Calculated properties

A-lanthanum(III) oxide, Fe at the La position (FeLa), charge 0, spin 5/2, about C3v symmetry, nucleus: La with 7 O at 2.37 to 2.77 Å, 3.93 Å from the atom with the most spin, mean of 6 alike | HSE06 hybrid DFT (remark: hardly checked against measurements for such a metal; the isotropic part lacks core polarization) | ¹³⁹La isotropic hyperfine coupling constant 2.79 MHz | anisotropic HF constant b of ¹³⁹La (defined by A∥ = a + 2b) 0.49 MHz